Pd3Ag3Sn2 (P-6m2) by AM05 → V/N 16.7 A^3/atom
Eu4PtPd (C2/m) by DFT-r2SCAN (remark: without LO-TO splitting) → highest-frequency Γ mode without LO–TO splitting 116 1/cm
In2Ga3SbAs4 (R3m) by optB88-vdW → ΔEf -0.19 eV per atom
CaZn2Ga4 (I4/mmm) by BEEF-vdW → ΔEf -0.19 eV per atom